Calculations on CoGdCsO<sub>3</sub> (Cmcm, no. 63) with r2SCAN+U yield a cell volume per atom of 19 Å³ per atom.
With DFT (r2SCAN), we obtain for AlBa<sub>2</sub>Ge<sub>2</sub> (Ibam, no. 72) a cell volume per atom of 32 Å³ per atom.
Calculations on Ag2Zn2Ga (C2/c) with DFT (r2SCAN) yield a cell volume per atom of 16 Å³ per atom.
With DFT (r2SCAN), we obtain for AlAgLa (Imm2, no. 44) a cell volume per atom of 24 Å³ per atom.